Simulation summary

crystal; symmetry; functional; result
Zn₂BeO₃; Imm2; the study of doping limits (r2SCAN, against HSE06's band edges); "upper limit of the Fermi level under n-type doping, measured down from the CBM -0.80 eV; p-type doping limit relative to the valence band maximum 0.35 eV"
β-Ga₂Se₃; Cc; the study of doping limits (r2SCAN, against HSE06's band edges); "upper limit of the Fermi level under n-type doping, measured down from the CBM 0.01 eV; p-type doping limit relative to the valence band maximum -0.02 eV"
Dy₃InSe₆; Pnnm; the study of doping limits (r2SCAN, against HSE06's band edges); upper limit of the Fermi level under n-type doping, measured down from the CBM 0.12 eV
Cd₄Al₆O₁₃; Iba2; the study of doping limits (r2SCAN, against HSE06's band edges); "upper limit of the Fermi level under n-type doping, measured down from the CBM 1.00 eV; p-type doping limit relative to the valence band maximum 1.04 eV"
Cu3VSe4; Fmm2; the study of doping limits (r2SCAN, against HSE06's band edges); "upper limit of the Fermi level under n-type doping, measured down from the CBM 0.46 eV; p-type doping limit relative to the valence band maximum -0.13 eV"
Ca₅Al₂Si₂N₈; Pbcn; the study of doping limits (r2SCAN, against HSE06's band edges); "upper limit of the Fermi level under n-type doping, measured down from the CBM 1.25 eV; p-type doping limit relative to the valence band maximum 0.99 eV"
Cu₃AsS₄; Pmn2₁; the study of doping limits (r2SCAN, against HSE06's band edges); "upper limit of the Fermi level under n-type doping, measured down from the CBM 0.35 eV; p-type doping limit relative to the valence band maximum -1.13 eV"
ZnSnSbP; Cc; the study of doping limits (r2SCAN+rVV10, against HSE06's band edges); "upper limit of the Fermi level under n-type doping, measured down from the CBM 0.27 eV; p-type doping limit relative to the valence band maximum -0.31 eV"